{"formula": "amorphous GaZnO_x (Ga/Zn = 1/1)", "case": "Ga atom (with a share of the trapped electrons; neighbours O at 1.90, 1.91 and 2.09 Å; nearest metal Zn at 2.52 Å; 1.62 Å from the defect) at an O vacancy (charge 0; the missing O was bonded to 2 Ga and 1 Zn; nearest metals Zn at 1.5 Å, Ga at 1.6 Å, Ga at 2.5 Å, Zn at 3.0 Å and Ga at 3.3 Å)", "xc": "r²SCAN ΔSCF", "remark": "not checked against measurements; a learned potential made the glass", "Ga 2p binding energy relative to the average for gallium in the defect-free film [eV]": -0.29}
{"formula": "amorphous GaZnO_x (Ga/Zn = 5/1)", "case": "Ga atom (with a share of the trapped electrons; neighbours O at 1.86, 1.97 and 1.98 Å; nearest metal Ga at 2.51 Å; 1.26 Å from the defect) at an O vacancy (charge 0; the missing O was bonded to 3 Ga; nearest metals Ga at 1.3 Å, Ga at 1.4 Å, Ga at 3.0 Å, Ga at 3.2 Å and Ga at 3.5 Å)", "xc": "LAK ΔSCF on r²SCAN geometries", "remark": "not checked against measurements; a learned potential made the glass; includes a lasting rearrangement of the glass", "Ga 2p binding energy relative to the average for gallium in the defect-free film [eV]": -0.22}